Calculated properties

crystal & space group & case & theory & remark & formation enthalpy [eV atom⁻¹] \\
\hline
VSn2In3Ca3O14 & P321, trigonal & - & PBEsol & - & -2.06 \\
AlZn2Hf5 & I4/mmm, tetragonal & - & BEEF-vdW & - & -0.19 \\
Co4Sc5Sb & P4/mmm, tetragonal & - & vdW-DF-cx & doubtful: it includes the strain energy of another functional's geometry & -0.42 \\
GaMnPdBa & R3m, rhombohedral & - & optPBE-vdW & - & -0.32 \\
PbGaBO4 & Pnma & - & MACE-MPA-0 (machine-learned potential) & - & -2.07 \\
TiSe2 (titanium diselenide) & R-3m, rhombohedral & - & SevenNet-l3i5 (machine-learned potential) & doubtful: it includes the strain energy of another functional's geometry & -1.12 \\
SnPdMgLi & P-42m, tetragonal & - & rev-vdW-DF2 & doubtful: it includes the strain energy of another functional's geometry & -0.39 \\
Hg10Au3AgMg2 & Cm, monoclinic & - & HSE06 & - & -0.07 \\
SnAlZn2Co2 & Amm2, orthorhombic & - & MACE-MPA-0 (machine-learned potential) & - & -0.14 \\
AgLuKFrCl6 & F-43m, cubic & - & SCAN & - & -2.07 \\
Sn2NbS2Se4 & P3m1, trigonal & - & r²SCAN+rVV10 & doubtful: it includes the strain energy of another functional's geometry & -0.45 \\
Al7CoNb2Ti2 & Imm2, orthorhombic & - & PET-OMat-S (machine-learned potential) & - & -0.38 \\
Ba2ZnWO6 (barium zinc tungstate) & R-3m, rhombohedral & - & PBEsol & - & -2.54 \\
In3Y2Ce & P4/mmm, tetragonal & - & PBEsol & - & -0.48 \\
Cu2ScLaO4 & P-3m1, trigonal & - & r2SCAN & - & -2.44 \\
AgMn3Ti8 & P4/mmm, tetragonal & - & WC & - & -0.14 \\
IrFeCaGe2 & F222, orthorhombic & ordered F222 structure & HSE06 & doubtful: it includes the strain energy of another functional's geometry & -0.51 \\
Ga2BAs2Sb & P3m1, trigonal & - & PET-OMAD-S (machine-learned potential) & - & 0.04 \\
ordered K0.4Na0.6Br & C2/m, monoclinic & - & WC & doubtful: it includes the strain energy of another functional's geometry & -1.85 \\
Zn4CuPt3 & Cmcm, orthorhombic & - & BEEF-vdW & doubtful: it includes the strain energy of another functional's geometry & -0.43 \\
Cu5In2 & Cccm & - & PET-OMat-S (machine-learned potential) & - & 0.00 \\
In4PdNi3Sr4 & Pm, monoclinic & - & PBEsol & - & -0.35 \\
RuBaO4 & I41/a, tetragonal & - & SevenNet-0 (machine-learned potential) & not the ground state & -1.68 \\
LuFeNO & P4/mmm & - & HSE06 & - & -1.73 \\
MgCd4Zn3Se8 & P3m1 & - & HSE06 & - & -0.86 \\
Rh3Co4Pt & Pmm2 & - & PBEsol & - & 0.04 \\
LiYO2 & P63/mmc, hexagonal & - & LDA & - & -3.22 \\
Nb2PbS6 & P-31m, trigonal & - & SevenNet-l3i5 (machine-learned potential) & - & -0.75 \\
NiFe3 & P4/mmm, tetragonal & - & vdW-DF-cx & - & 0.04 \\
Al4Ga2N5P & P3m1, trigonal & - & MS1 & - & -0.89 \\
Bi3Ca7O2 & I4/mmm, tetragonal & - & vdW-DF-C09 & - & -1.75 \\
Sr4Se3 & R-3m, rhombohedral & - & r²SCAN+D3(BJ) & - & -2.02 \\